DFT results

- Hf3V [Fm-3m]: r2SCAN (remark: doubtful: the cell and its end members may not have kept one structure) ΔH_mix from the Im-3m end members V and Hf 129.4 meV atom⁻¹